Computed values

compound, space group, case, theory, remark, result
Ga1 In1 La4 Rh4, C2/m, -, PBEsol, -, DOS near EF (about ±0.2 eV) 0.784 states/eV per atom
Sr3Cu2Fe2O5S2, I4/mmm, -, PBEsol+DMFT, -, largest long-lived d-shell local moment in the paramagnetic state 4.634 Bohr magnetons; maximum instantaneous local moment of a d shell 4.668 Bohr magnetons
H16 Na2 O12 S1, P-1, +2.25% (001) biaxial strain, vdW-DF-C09, -, calculated smallest direct gap 5.154 eV
ScGe2, Cmcm, +3.38% shear strain between [100] and [001], v2-sregTM, -, DOS near EF (about ±0.2 eV) 0.397 states/eV per atom
Al1 Co1 Ir1 Ni1, Pmmm, -, r2SCAN, doubtful, heat of formation -0.39 eV per atom
Ag1 Cu1 S6, C2/m, -, rev-vdW-DF2, -, atomic volume 21.0 Å3/atom
Au1 Ni1 Pd6, P4/mmm, spin polarization neglected, PBEsol, -, atomic volume 14.4 Å3/atom
Be4 Te5 Zn1, I-4m2, -, PET-OMat-S+D3(BJ) (machine-learned potential), -, "elastic modulus C44 45.35 GPa; Hill-averaged Poisson ratio 0.246; vL (polycrystal) 4.444 km s⁻¹; speed of sound (shear waves, polycrystal) 2.580 km s⁻¹; θD from the mean sound velocity 299.8 K"